DFT results

Task: estimate the RPBE molecular dynamics result for one impact of a neutral 25 eV He atom on pristine tungsten (100) surface (incident along the normal, on a line that passes 1.46 Å from W at the top and 1.59 Å from W at the top, slab at 0 K) (remark: not checked against measurements; the slab relaxed to another structure in this functional; one trajectory, not a mean).
Answer: depth of the lowest point of the He trajectory below the topmost target atom (negative above it) 1.14 Å and greatest recoil energy of any of the slab's atoms 2.51 eV